DFT results

Measurements on unstrained GeTe (rhombohedral, R3m) find a highest zone-centre phonon of 122 cm⁻¹ (A1 mode, Raman). At the PET-OMat-S (machine-learned potential) level, α-GeTe [#160] (+2% equibiaxial strain in (0001)) (remark: without LO-TO splitting) shows a highest optical phonon frequency at Γ of 138 cm^-1.
According to GGA-PBEsol, YAlO3 [#167] (remark: without LO-TO splitting) has a highest optical phonon frequency at Γ of 763 cm^-1.
According to MACE-MPA-0 (machine-learned potential), CdSnS2 [#25] (cell parameters taken from PbSnS2) (remark: without LO-TO splitting) has a highest optical phonon frequency at Γ of 207 cm^-1.
At the PBEsol+D3 level, In2GaAs3 [#44] (remark: without LO-TO splitting) shows a highest optical phonon frequency at Γ of 257 cm^-1.
At the PET-OMat-S (machine-learned potential) level, ordered In0.5Ga0.5N [#156] (remark: without LO-TO splitting) shows a highest optical phonon frequency at Γ of 622 cm^-1.
At the MACE-MPA-0 (machine-learned potential) level, RuNiBi2 [#164] (remark: without LO-TO splitting) shows a highest optical phonon frequency at Γ of 154 cm^-1.
According to r2SCAN+D3(BJ)-ATM, Li3LaBi2 [#164] (+1% equibiaxial strain in (0001)) (remark: without LO-TO splitting) has a highest optical phonon frequency at Γ of 346 cm^-1.
At the SevenNet-0 (machine-learned potential) level, Ge2Sb2S2Te3 [#8] (remark: without LO-TO splitting) shows a highest optical phonon frequency at Γ of 257 cm^-1.